| Compound | Symmetry | Case | Method | Remark | Result |
|---|---|---|---|---|---|
| RbKPdBr2Cl2 | P2/m | - | PBEsol | - | V/N 32.1 Å^3/atom |
| Ag2InBO4 | I-4 | - | PBEsol | without LO-TO splitting | maximum zone-center phonon frequency (no LO-TO splitting) 838 cm-1 |
| molybdenum diphosphide | C2/m | pressurized to 9 GPa | PBEsol | - | V/N 13.7 Å^3/atom |
| NbRhNi₄ | F4̄3m | - | PET-OMat-S (machine-learned potential) | - | arithmetic mean of the Voigt and Reuss shear moduli 104.0 GPa; modulus of elasticity (Hill average) 269.3 GPa; elastic constant C11 351.9 GPa; elastic constant C12 151.0 GPa; elastic constant C44 106.5 GPa; ν_H 0.294 |
| MgZnSe₂ | Pmn2₁ | - | PBEsol | - | formation energy -0.89 eV/atom |
| Ta₃Se | Pm3̄n | - | LDA | - | average DOS within approximately ±0.2 eV of the Fermi level 0.518 states/eV per atom |
| MgLaSn₂ | P4/mmm | - | r2SCAN | - | wavenumber of the lowest-lying optical phonon at the Brillouin zone centre (negative if imaginary) 61.42 cm-1 |
| CrTe2 | P63/mmc | - | LDA | not the ground state; doubtful; without LO-TO splitting | maximum zone-center phonon frequency (no LO-TO splitting) 341 cm-1 |
| Fr₂PI₄Br | I4mm | - | r2SCAN | - | calculated E_gap 2.16 eV |
| Fe₂Co₂NiPt₃ | Fmmm | - | r2SCAN | - | FeCoNi₂–FeCoPt₂ mixing energy (P4/mmm endmembers as reference) 8.573 meV atom⁻¹; ν_H 0.306; longitudinal wave speed c_L in a polycrystal 4.956 km s⁻¹; v_t (polycrystal) 2.621 km s⁻¹; Debye temperature from elastic constants 370.4 K |
| alpha-Sr₂VO₄ | I4/mmm | +3% (001) biaxial strain | r2SCAN+rVV10 | - | magnetic moment 0.14 μ_B/atom |
| NaAgS | F4̄3m | - | LDA | doubtful: the gap is so narrow that the bands may be crossed or inverted | calculated minimum direct band gap 0.121 eV |